Calculated properties

r2SCAN gives a N dopant on a S site (N<sub>S</sub>) in 2H-MoS<sub>2</sub> [P6<sub>3</sub>/mmc, No. 194] (2H polytype, at the measured lattice, charge 0, C3v symmetry, local vibrational mode: the highest of 3) a proportion of the vibrational mode's kinetic energy localised on the nitrogen of the defect of 0.87, a greater of the fractional contributions to the mode kinetic energy from the 2 Mo neighbours 2.00 Å away from the N of the defect of 0.03, a lesser of the fractional contributions to the mode kinetic energy from the 2 Mo neighbours 2.00 Å away from the N of the defect of 0.03, a mode KE fraction on one Mo (2.01 Å from defect N) of 0.03 and a vibration angle of the defect's N atom with respect to the c-axis of 2 °.
r2SCAN predicts that the Mg-Si pair (Mg<sub>Si</sub>–Si<sub>C</sub>) in 4H-SiC (4H polytype, charge 0, C3v symmetry, local vibrational mode: the 2nd highest of 2, mostly of atoms other than the defect's Mg, 2-fold degenerate, in a phonon gap) has a squared amplitude of the normalized mass-weighted eigenvector on a C atom 2.02 Å from the defect Mg, largest of 3 such values of 0.20, a squared amplitude of the normalized mass-weighted eigenvector on a C atom 2.02 Å from the defect Mg, 2nd largest of 3 such values of 0.09, a greater of the fractional contributions to the mode kinetic energy from the 2 Si neighbours 2.53 Å away from the Mg of the defect of 0.07, a mode KE fraction on one Si (2.44 Å from defect Mg) of 0.06, a fraction of the mode's kinetic energy on a nearby Si atom of 0.05 and a mode KE fraction on one Si (2.54 Å from defect Mg) of 0.05.
r2SCAN predicts that the Ba-N pair (Ba<sub>Hf</sub>–N<sub>O</sub>) in monoclinic HfO<sub>2</sub> [P2<sub>1</sub>/c, No. 14] (charge +2, at a 3-fold site of O, C1 symmetry, local vibrational mode: the 2nd highest of 2, an asymmetric O-N-O stretch) has a proportion of the vibrational mode's kinetic energy localised on the nitrogen of the defect of 0.50, a mode kinetic energy fraction on O at 1.39 Å from the defect's N of 0.29 and a mode kinetic energy fraction on O at 1.34 Å from the defect's N of 0.08.
r2SCAN predicts that the C-Cl pair (C<sub>Si</sub>–Cl<sub>i</sub>) in Si (charge +1, C1 symmetry, local vibrational mode: the 3rd highest of 3) has a proportion of the vibrational mode's kinetic energy localised on the carbon of the defect of 0.76, a mode KE fraction on one Si (2.03 Å from defect C) of 0.07, a mode KE fraction on one Si (2.04 Å from defect C) of 0.05, a mode KE fraction on one Si (1.93 Å from defect C) of 0.04, a mode KE fraction on one Si (2.01 Å from defect C) of 0.03 and a displacement angle θ relative to ⟨110⟩ (defect C) of 6 °.
r2SCAN gives the B-Zn pair (B<sub>Ga</sub>–Zn<sub>Ga</sub>) in GaN (charge -1, C1 symmetry, local vibrational mode: the 2nd highest of 8) (remark: may lie within the host's longitudinal optical band) a proportion of the vibrational mode's kinetic energy localised on the boron of the defect of 0.29, a mode kinetic energy fraction on N at 1.60 Å from the defect's B of 0.20, a mode kinetic energy fraction on N at 1.67 Å from the defect's B of 0.12, a fraction of the mode's kinetic energy on a nearby N atom of 0.07, a mode kinetic energy fraction on N at 1.70 Å from the defect's B of 0.05 and a mode kinetic energy fraction on N at 1.68 Å from the defect's B of 0.05.
r2SCAN predicts that the Ca-H pair (Ca<sub>Al</sub>–H<sub>i</sub>) in α-Al<sub>2</sub>O<sub>3</sub> (charge +1, C1 symmetry, local vibrational mode: the highest of 3, mainly a stretch of O-H) has a proportion of the vibrational mode's kinetic energy localised on the hydrogen of the defect of 0.94, a mode kinetic energy fraction on O at 0.99 Å from the defect's H of 0.06 and a vibration angle of the defect's H atom with respect to the c-axis of 38 °.
r2SCAN gives H in an interstitial position (H<sub>i</sub>) in beta-Si<sub>3</sub>N<sub>4</sub> [P6<sub>3</sub>/m, No. 176] (charge -1, Cs symmetry, local vibrational mode: the highest of 3) a proportion of the vibrational mode's kinetic energy localised on the hydrogen of the defect of 0.97 and a vibration angle of the defect's H atom with respect to the c-axis of 1 °.
r2SCAN gives C on O's site next to Ge on Si's site in alpha-quartz SiO2 [P3221] (charge 0, C1 symmetry, local vibrational mode: the only one, an asymmetric Si-C-Ge stretch, in a phonon gap) a proportion of the vibrational mode's kinetic energy localised on the carbon of the defect of 0.68, a mode KE fraction on one Si (1.80 Å from defect C) of 0.12, a fraction of the mode's kinetic energy on a nearby O atom of 0.07, a mode KE fraction on one Ge (1.86 Å from defect C) of 0.03 and a vibration angle of the defect's C atom with respect to the c-axis of 56 °.